Computed values

1. C2H6KN4O4P (Fdd2): r2SCAN+rVV10 (remark: without LO-TO splitting) highest zone-center phonon 3570 cm⁻¹
2. In2GeS4 (C2/m): HSE06+SOC undoped Seebeck coefficient (600 K) -147 μV/K, undoped Seebeck coefficient (900 K) -92 μV/K